Crystal, Space group, System, Theory, Remark, Result
MgHfO3, R-3, "(10-11) surface, 8.7 Å film", WC, -, ionization potential 6.2 eV
Sc4AuSe3, P2/c, "neutral Se-on-Sc antisite (next to 1 Au and 5 Se), 32-atom cell, from the pure elements", HSE06, doubtful: it includes the strain energy of another functional's geometry, formation energy 1.3 eV
(100) Ca₂Cu₃O₅ surface, Cmmm, film thickness 3.8 Å, PBEsol, -, theoretical band gap 0.0 eV
Cs₂GeCl₅Br, I4mm, -, HSE06, -, theoretical band gap 3.2 eV
Ba₂Bi₂O₅, Pnma, -, r2SCAN, -, density 6.634 g/cm³; mean distance to the nearest neighbour 2.205 Å; lattice constant a 14.76 Å; lattice constant b 6.476 Å; lattice constant c 8.095 Å; mean distance from Ba to its 6 nearest neighbours 2.723 Å
(001) ordered Rb₀.₈K₀.₂I surface, I4/mmm, film thickness 18.1 Å, N12, doubtful: it includes the strain energy of another functional's geometry, surface energy 0.0 J/m²
Cs₂ThI₆, P-3m1, -, MACE-MPA-0 (machine-learned potential), -, volume 52 Å³ per atom
La4BiAs2Te, P2/m, "neutral As vacancy (site 1 of 2), 32-atom cell", LDA, -, density of states within about 0.4 eV of the Fermi level 0.405 states/eV per atom
Nb₂Mo, I4/mmm, -, HSE06, -, theoretical band gap 0.0 eV
(100) Zr₄PtZn surface, C2/m, film thickness 16.3 Å, r2SCAN, -, work function 4.2 eV
Ti3Pt2Si3, Cmcm, "Nb substituting for Ti (15-fold site), 1 in 18", HSE06, -, density of states within about 0.4 eV of the Fermi level 0.394 states/eV per atom
HfSnS₄, C2/m, "As on the S site (next to 2 Hf and 1 Sn), 1 in every 24 substituted", LDA, "doubtful: the moment doesn't fit the electron count, so bands are partly filled on this k-mesh", net spin moment of the cell 1.255 μB; largest spin moment on one atom 0.301 μB
Ag2CuSn, Pmmn, -, PET-OMat-S (machine-learned potential), -, formation energy 0.0 eV per atom
La₂RuN₃, Immm, "neutral La vacancy, 30-atom supercell, referenced to the pure elements", r2SCAN, -, formation energy 7.2 eV
Cd₄HgZnTe₆, Cm, "neutral Te vacancy (site 4 of 6), supercell of 36 atoms", HSE06, -, theoretical widest gap near the Fermi level 1.396 eV; theoretical gap between filled and empty levels 1.396 eV
Al3PAs2, C2/m, -, r2SCAN, -, lattice constant a 6.336 Å; lattice constant b 11.10 Å; lattice constant c 3.642 Å; density 4.148 g/cm³; mean distance to the nearest neighbour 2.556 Å; mean distance from Al to its 6 nearest neighbours 2.596 Å
WPd4, R-3m, "(10-11) surface, 7.1 Å film", HSE06, -, density of states within about 0.2 eV of the Fermi level 0.859 states/eV per atom
FeBi2HfO6, P21/c, "(010) surface, 9.0 Å film", r2SCAN, -, net magnetic moment 0.4 μB per atom
(100) TlHF₂ surface, I4/mcm, film thickness 8.8 Å, r2SCAN, -, surface energy 0.2 J/m²
Sc₆RuTe₂, P-62m, -, PBEsol+DMFT, -, largest lasting moment of a d shell in the paramagnet 0.042 μB; largest instantaneous moment of a d shell 1.479 μB; mass enhancement of the quasiparticles 1.012
Zr4NiZn3, P4/mmm, -, SevenNet-0 (machine-learned potential), -, shear modulus (Hill average) 14.32 GPa; Young's modulus (Hill average) 41.20 GPa; elastic constant C11 120.8 GPa; elastic constant C12 113.2 GPa; elastic constant C13 108.9 GPa; elastic constant C33 112.1 GPa
Mn₂FeCoC₄, C2, -, MACE-MPA-0 (machine-learned potential), -, volume 9 Å³ per atom
TiTaIr₂Co₄, P4mm, "Ru on the Ir site, 1 in every 8 substituted", SCAN+rVV10, -, density of states within about 0.4 eV of the Fermi level 0.827 states/eV per atom
SrCaSe3S, Aem2, -, HSE06, -, energy of mixing from SrCaSe4 and SrCaS4 in the P4/nbm structure 13.67 meV/atom